Computed values

Calculations on wurtzite aluminium antimonide (-3% (0001) biaxial strain) with PBE yield a hole eff. mass (directional harmonic avg.) of 0.211 m₀, a strain energy E_s of 20.46 meV atom⁻¹ and an average in-plane stress (σ_xx + σ_yy)/2 (tensile > 0) of -3.780 GPa. In experiments on unstrained AlSb (zincblende, F-43m), the hole mass is 0.4 m_e (300 K).

Calculations on ordered Hf0.5Zr0.5O2 (P-4m2) (+1.12% shear deformation between [110] and [001]) with GLLB-SC (remark: doubtful) yield a hole eff. mass (directional harmonic avg.) of 1.722 m₀.

Calculations on CaTi2GeO6 (Fm-3m) (at a pressure of 6 GPa) with optB88-vdW (remark: doubtful) yield a hole eff. mass (directional harmonic avg.) of 1.251 m₀.

With PBEsol, we obtain for GaSc2BN4 (Pm) (lattice fixed to that of GaAl2BN4) a hole eff. mass (directional harmonic avg.) of 1.363 m₀.